r²SCAN+rVV10 predicts that Mg2PtAg (Fm-3m) has a shear modulus of elasticity of 38 GPa and a modulus of elasticity of 102 GPa.
r2SCAN gives In<sub>2</sub>Sc<sub>6</sub>O (Fm-3m) a shear modulus of elasticity of 43 GPa and a modulus of elasticity of 110 GPa.
r²SCAN+rVV10 predicts that Zn<sub>2</sub>SiSe<sub>4</sub> (I-42m) has a shear modulus of elasticity of 25 GPa and a modulus of elasticity of 64 GPa.
r²SCAN+U predicts that Pt<sub>2</sub>Pd<sub>2</sub>Ni<sub>4</sub>Zn<sub>3</sub>CdO<sub>16</sub> (C2) has a shear modulus of elasticity of 55 GPa and a modulus of elasticity of 151 GPa.